DFT results

[r2SCAN meta-GGA] Y2Pt6Si(110) surface [C2/m], 9.5 Å film: density of states within about 0.2 eV of the Fermi energy = 0.444 states/eV per atom
[mBEEF] Ag6Al [C2/m], (001) surface, 6.3 Å film: density of states within about 0.2 eV of the Fermi energy = 0.295 states/eV per atom
[r2SCAN+rVV10] V7Mo2 [C2/m]: density of states within about 0.2 eV of the Fermi energy = 1.293 states/eV per atom
[DFT (PBEsol)] BaRuIrGe2 [I-4m2]: density of states within about 0.2 eV of the Fermi energy = 0.382 states/eV per atom, G_VRH = 56.40 GPa, polycrystalline Young's modulus (Hill) = 137.3 GPa, elastic stiffness c11 = 185.7 GPa, elastic stiffness c12 = 75.30 GPa, elastic stiffness c13 = 47.51 GPa
[rMS-RPBEl] LaPtPdIn, (10-10) film, about 8 Å thick, with Lu for the outermost La: density of states within about 0.2 eV of the Fermi energy = 0.578 states/eV per atom
[optB88-vdW] RuPt4Pd(110) surface [P4/mmm], 3.9 Å film (remark: doubtful): density of states within about 0.2 eV of the Fermi energy = 1.427 states/eV per atom
[DFT-LDA] Mn3Co2 [C2/m], (110) surface, 8.8 Å film (remark: doubtful): density of states within about 0.2 eV of the Fermi energy = 1.657 states/eV per atom
[r2SCAN meta-GGA] LaScSe2(11-20) surface [R-3m], 15.9 Å film: density of states within about 0.2 eV of the Fermi energy = 0.652 states/eV per atom
[r2SCAN meta-GGA] Nb2C(10-10) surface [P-3m1], 13.5 Å film: density of states within about 0.2 eV of the Fermi energy = 0.537 states/eV per atom
[DFT (PBEsol)] InSn5(010) surface [Cmmm], 14.4 Å film (remark: doubtful): density of states within about 0.2 eV of the Fermi energy = 0.494 states/eV per atom
[DFT (PBEsol)] ScPtPdIn [F-43m]: density of states within about 0.2 eV of the Fermi energy = 0.469 states/eV per atom, Fermi velocity averaged over the Fermi surface = 6.655 10⁵ m/s, G_VRH = 37.88 GPa, polycrystalline Young's modulus (Hill) = 104.8 GPa, elastic stiffness c11 = 167.6 GPa, elastic stiffness c12 = 141.1 GPa
[SOGGA] Ta2Te2Se [C2/m]: density of states within about 0.2 eV of the Fermi energy = 0.406 states/eV per atom
[optB88-vdW] Zr2IrZn [P21/m], (010) surface, 4.3 Å film: density of states within about 0.2 eV of the Fermi energy = 0.913 states/eV per atom
[HISS] MgCoGe(100) surface [P4/nmm], 13.4 Å film: density of states within about 0.2 eV of the Fermi energy = 0.401 states/eV per atom
[r2SCAN meta-GGA] Mn2NiAl3(110) surface [P4/mmm], 5.9 Å film: density of states within about 0.2 eV of the Fermi energy = 0.550 states/eV per atom, maximum atom-resolved spin moment = 3.882 Bohr magnetons
[r2SCAN meta-GGA] Zr4SnC2Sb(11-20) surface [P-6m2], 6.7 Å film: density of states within about 0.2 eV of the Fermi energy = 0.560 states/eV per atom
[DFT (PBEsol)] VP4 [C2/m], (001) surface, 4.9 Å film: density of states within about 0.2 eV of the Fermi energy = 0.713 states/eV per atom
[AM05] BaZn2 [Imma]: density of states within about 0.2 eV of the Fermi energy = 0.607 states/eV per atom
[HSE06 hybrid DFT] Zr4FeCu3 [P4/mmm]: density of states within about 0.2 eV of the Fermi energy = 0.514 states/eV per atom, spin polarisation in the vicinity of the Fermi level = -15.86 %, maximum atom-resolved spin moment = 2.134 Bohr magnetons
[DFT-LDA] NiPt [I41/amd], (001) surface, 7.6 Å film: density of states within about 0.2 eV of the Fermi energy = 1.766 states/eV per atom, spin polarisation in the vicinity of the Fermi level = -31.74 %, maximum atom-resolved spin moment = 0.715 Bohr magnetons, magnetocrystalline anisotropy energy (positive for an easy axis) = -1.351 meV atom⁻¹, MCA energy per film area (positive: easy axis, negative: easy plane) = -12.97 mJ/m², μ_orb of the most magnetic element = 0.019 Bohr magnetons
[r2SCAN+SOC] Y6Sb5Se [C2/m], (010) surface, 19.2 Å film: density of states within about 0.2 eV of the Fermi energy = 0.277 states/eV per atom
[DFT (PBEsol)] Sc2Zr2Ag(110) surface [I4/mmm], 4.5 Å film (remark: doubtful): density of states within about 0.2 eV of the Fermi energy = 1.405 states/eV per atom
[WC] LuPb2 [I4/mmm]: density of states within about 0.2 eV of the Fermi energy = 0.912 states/eV per atom, Fermi velocity averaged over the Fermi surface = 6.104 10⁵ m/s
[WC] Sr2NiCu(11-20) surface [R3m], 6.2 Å film: density of states within about 0.2 eV of the Fermi energy = 0.813 states/eV per atom
[r2SCAN meta-GGA] Rh2ZnIn2(100) surface [P4/mbm], 6.5 Å film: density of states within about 0.2 eV of the Fermi energy = 0.766 states/eV per atom
[OFR2] Sr5CaZn6(100) surface [Cmmm], 8.0 Å film: density of states within about 0.2 eV of the Fermi energy = 0.911 states/eV per atom
[BEEF-vdW] LuPdAl(10-10) surface [P-62m], 18.6 Å film: density of states within about 0.2 eV of the Fermi energy = 0.685 states/eV per atom
[BEEF-vdW] NbNi2Sn, (110)-cut slab, about 11 Å thick, with Ge for the outermost Sn: density of states within about 0.2 eV of the Fermi energy = 0.650 states/eV per atom
[rVV10] GeRhTe3 [R-3] (remark: doubtful: it relaxed to a cell whose proportions differ from the given one's by over 8%): density of states within about 0.2 eV of the Fermi energy = 0.175 states/eV per atom, G_VRH = 16.74 GPa, polycrystalline Young's modulus (Hill) = 43.81 GPa, elastic stiffness c11 = 103.5 GPa, elastic stiffness c12 = 35.02 GPa, elastic stiffness c13 = 26.86 GPa
[r2SCAN meta-GGA] MgCu3Zn2(10-10) surface [P63/mmc], 7.2 Å film: density of states within about 0.2 eV of the Fermi energy = 0.273 states/eV per atom
[vdW-DF3-opt1] RuRhTe4(001) surface [P21/c], 12.8 Å film: density of states within about 0.2 eV of the Fermi energy = 0.478 states/eV per atom
[r2SCAN meta-GGA] Ta2NbRu3(110) surface [P4/mmm], 8.6 Å film (remark: doubtful): density of states within about 0.2 eV of the Fermi energy = 0.556 states/eV per atom